DFT results

According to r²SCAN, MnZnN (Cm) has a quadrupole coupling size (Mn) of 24.8 MHz, a highest NQR line (Mn) of 7.26 MHz, a field gradient Vzz (N) of -0.71 ×10²¹ V/m², a field gradient's asymmetry (N) of 0.27, a quadrupole coupling size (N) of 0.349 MHz and a highest NQR line (N) of 0.285 MHz.
At the r²SCAN level, Sn4InPt3Sr2 (P-4m2) shows a quadrupole coupling size (In) of 175 MHz and a highest NQR line (In) of 29.1 MHz.
At the r²SCAN level, HfNi4Al3 (P4/mmm) shows a quadrupole coupling size (Ni) of 3.50 MHz and a highest NQR line (Ni) of 1.75 MHz.
At the r²SCAN level, CaScPt (Pnma) shows a quadrupole coupling size (Sc) of 5.42 MHz and a highest NQR line (Sc) of 1.16 MHz.
According to r²SCAN, Sc2MgPt2 (P4/mbm) has a quadrupole coupling size (Mg) of 10.1 MHz and a highest NQR line (Mg) of 3.03 MHz.
At the r²SCAN+U level, WLa2LiO6 (P2_1/c) shows a quadrupole coupling size (La) of 56.2 MHz, a highest NQR line (La) of 11.8 MHz, a field gradient Vzz (W) of -26.9 ×10²¹ V/m² and a field gradient's asymmetry (W) of 0.10.
According to r²SCAN+rVV10, Na2KCsI4 (P2/m) has a quadrupole coupling size (K) of 1.26 MHz and a highest NQR line (K) of 0.640 MHz.
At the r²SCAN+U level, TiMnLaCaO6 (Pc) shows a quadrupole coupling size (La) of 55.8 MHz, a highest NQR line (La) of 11.1 MHz, a field gradient Vzz (Mn) of 6.04 ×10²¹ V/m², a field gradient's asymmetry (Mn) of 0.21, a quadrupole coupling size (Mn) of 48.2 MHz and a highest NQR line (Mn) of 14.3 MHz.
According to r²SCAN, ZnPdMg3 (C2/m) has a quadrupole coupling size (Zn) of 3.69 MHz and a highest NQR line (Zn) of 1.01 MHz.
According to r²SCAN, Ni2PaCaP2 (P-3m1) has a quadrupole coupling size (Ni) of 24.0 MHz, a highest NQR line (Ni) of 12.0 MHz, a field gradient Vzz (P) of -1.20 ×10²¹ V/m² and a field gradient's asymmetry (P) of 0.00.
At the r²SCAN level, Al7ZnSr2 (P-4m2) shows a quadrupole coupling size (Zn) of 10.5 MHz and a highest NQR line (Zn) of 3.16 MHz.
According to r²SCAN, RhGdSr3O6 (R-3c) has a quadrupole coupling size (Gd) of 1100 MHz, a highest NQR line (Gd) of 550 MHz, a field gradient Vzz (Rh) of 3.14 ×10²¹ V/m², a field gradient's asymmetry (Rh) of 0.00, a field gradient Vzz (O) of 8.17 ×10²¹ V/m² and a field gradient's asymmetry (O) of 0.18.
At the r²SCAN+U level, FeCuLa2O6 (C2/m) shows a quadrupole coupling size (Cu) of 3.51 MHz, a highest NQR line (Cu) of 1.77 MHz, a field gradient Vzz (Fe) of -0.58 ×10²¹ V/m² and a field gradient's asymmetry (Fe) of 0.42.
At the r²SCAN+rVV10 level, C8HN4O2Rb (P2_1/c) shows a quadrupole coupling size (H) of 0.232 MHz and a highest NQR line (H) of 0.182 MHz.
At the r²SCAN+rVV10 level, ordered Mg0.5Zn0.5Te (R3m) shows a quadrupole coupling size (Zn) of 0.959 MHz and a highest NQR line (Zn) of 0.288 MHz.
At the r²SCAN level, CsLiZn2H6 (C2/c) shows a quadrupole coupling size (Li) of 0.095 MHz, a highest NQR line (Li) of 0.051 MHz, a field gradient Vzz (Zn) of -7.96 ×10²¹ V/m², a field gradient's asymmetry (Zn) of 0.43, a quadrupole coupling size (Zn) of 23.5 MHz and a highest NQR line (Zn) of 6.81 MHz.
According to r²SCAN, In3CoLa3Ge2 (P-62m) has a quadrupole coupling size (Co) of 64.8 MHz, a highest NQR line (Co) of 13.9 MHz, a field gradient Vzz (In) of -12.7 ×10²¹ V/m², a field gradient's asymmetry (In) of 0.03, a quadrupole coupling size (In) of 236 MHz and a highest NQR line (In) of 39.4 MHz.
According to r²SCAN, NiCsH3 (P6_3/mmc) has a quadrupole coupling size (Ni) of 9.75 MHz, a highest NQR line (Ni) of 4.88 MHz, a field gradient Vzz (H) of -0.50 ×10²¹ V/m², a field gradient's asymmetry (H) of 0.39, a quadrupole coupling size (H) of 0.035 MHz and a highest NQR line (H) of 0.029 MHz.
According to r²SCAN, Ir3Nb2Zr3 (P6_3/mcm) has a quadrupole coupling size (Nb) of 49.7 MHz and a highest NQR line (Nb) of 8.29 MHz.
According to r²SCAN, PuCu2Sr2S5 (C2/m) has a quadrupole coupling size (Cu) of 15.2 MHz and a highest NQR line (Cu) of 7.88 MHz.
At the r²SCAN level, InBiO3 (Pna2_1) shows a quadrupole coupling size (In) of 67.1 MHz and a highest NQR line (In) of 11.1 MHz.
At the r²SCAN level, CaAuGa (Pnma) shows a quadrupole coupling size (Ga) of 24.9 MHz and a highest NQR line (Ga) of 12.5 MHz.
At the r²SCAN level, Pd14CrMg (P4/mmm) shows a quadrupole coupling size (Cr) of 3.26 MHz and a highest NQR line (Cr) of 1.63 MHz.
At the r²SCAN+rVV10 level, Sc2SrTe4 (Cmcm) shows a quadrupole coupling size (Sc) of 11.7 MHz and a highest NQR line (Sc) of 2.49 MHz.
At the r²SCAN level, La8Cu2In (C2/m) shows a quadrupole coupling size (In) of 107 MHz and a highest NQR line (In) of 17.9 MHz.
At the r²SCAN+rVV10 level, InBiCs2Br6 (P2_1/c) shows a quadrupole coupling size (Bi) of 28.4 MHz, a highest NQR line (Bi) of 4.71 MHz, a field gradient Vzz (In) of 1.22 ×10²¹ V/m², a field gradient's asymmetry (In) of 0.31, a quadrupole coupling size (In) of 22.8 MHz and a highest NQR line (In) of 3.77 MHz.
According to r²SCAN, Ni2VP2 (P-3m1) has a quadrupole coupling size (Ni) of 7.62 MHz, a highest NQR line (Ni) of 3.85 MHz, a field gradient Vzz (P) of 1.81 ×10²¹ V/m² and a field gradient's asymmetry (P) of 0.02.
According to r²SCAN, Nb2HfB6 (P6/mmm) has a quadrupole coupling size (Nb) of 40.4 MHz, a highest NQR line (Nb) of 6.74 MHz, a field gradient Vzz (B) of -0.15 ×10²¹ V/m², a field gradient's asymmetry (B) of 0.03, a quadrupole coupling size (B) of 0.143 MHz and a highest NQR line (B) of 0.071 MHz.
At the r²SCAN level, Nb2LaN3 (Immm) shows a quadrupole coupling size (Nb) of 71.1 MHz and a highest NQR line (Nb) of 11.8 MHz.
At the r²SCAN level, Y3As2S (P-3m1) shows a quadrupole coupling size (S) of 2.59 MHz and a highest NQR line (S) of 1.30 MHz.
According to r²SCAN, PdNb2Zr2 (I4/mmm) has a quadrupole coupling size (Nb) of 51.1 MHz, a highest NQR line (Nb) of 8.51 MHz, a field gradient Vzz (Pd) of -8.64 ×10²¹ V/m², a field gradient's asymmetry (Pd) of 0.00, a quadrupole coupling size (Pd) of 138 MHz and a highest NQR line (Pd) of 41.4 MHz.
At the r²SCAN level, AlGa6Mg (P4/mmm) shows a quadrupole coupling size (Al) of 2.88 MHz and a highest NQR line (Al) of 0.865 MHz.